Calculated properties

Task: estimate the r2SCAN+SOC result for Y<sub>4</sub>AsS<sub>3</sub> (I4/mmm) (on the lattice of Y4SbS3).
Answer: density of electronic states g(E) within roughly 0.2 eV on either side of the Fermi level 0.422 states/eV per atom

Task: estimate the PBEsol result for CoNi3 (I4/mmm).
Answer: density of electronic states g(E) within roughly 0.2 eV on either side of the Fermi level 1.273 states/eV per atom, average electron speed at the Fermi level 2.562 10⁵ m/s, spin polarization near the Fermi level -74.79 % and maximum site-projected spin moment 1.730 μ_B
As measured, CoNi3 (Fm-3m) has an ordered moment of 1.9 μB (for Co, neutron diffraction).